{"compound": "Mg₆HfS₈", "space_group": "Fm3̄m", "method": "DFT-r2SCAN", "shear modulus G [GPa]": 47, "E [GPa]": 115}
{"compound": "BaGa₂B₂O₇(112) slab", "space_group": "Cmcm", "method": "DFT-r2SCAN", "surface energy per unit area [J m-2]": 1.0}
{"compound": "Sr₄In₂N", "space_group": "I4₁/amd", "method": "r²SCAN+rVV10", "magnetic moment per atom [Bohr magnetons per atom]": 0.0}
{"compound": "cubic hafnium molybdate", "space_group": "P2₁3", "method": "DD-r²SCANH with spin-orbit coupling", "theoretical Eg [eV]": 6.4}
{"compound": "RhAuBe2", "space_group": "Fm-3m", "method": "DFT-r2SCAN", "magnetic moment per atom [Bohr magnetons per atom]": 0.0}
{"compound": "Cd3BeTe4", "space_group": "P-43m", "method": "G₀W₀@r²SCAN", "theoretical G0W0 band gap [eV]": 2.38}
{"compound": "spinel La₂CdSe₄", "method": "r²SCAN+rVV10", "volumetric mass density [g/cm^3]": 5.23, "energy above the lowest-energy combination of other phases [meV atom⁻¹]": 124, "cohesive energy per atom [eV per atom]": 4.71, "expt.": "La2CdSe4 (Th3P4 type, I-43d): density = 6.58 g/cm³ (calculated from lattice parameter, X-ray)"}
{"compound": "Ti₃CN₂(103) slab", "space_group": "Immm", "method": "DFT-r2SCAN", "surface energy per unit area [J m-2]": 1.6}
{"compound": "Mg₃Au₂Ga₃", "space_group": "Cmcm", "method": "DFT-r2SCAN", "magnetic moment per atom [Bohr magnetons per atom]": 0.0}
{"compound": "AlGeTe₃", "space_group": "P3̄1m", "method": "DFT-HSE06", "theoretical smallest direct gap [eV]": 1.78, "theoretical energy gap including spin-orbit interaction [eV]": 1.46}
{"compound": "Ca₇MnSn₄Se₁₆", "space_group": "C2/m", "method": "HSEsol", "theoretical Eg [eV]": 1.1}
{"compound": "Sr₄Hf₃TiO₁₂", "space_group": "P1̄", "method": "DFT-r2SCAN", "r2SCAN electronic dielectric constant": 4.41}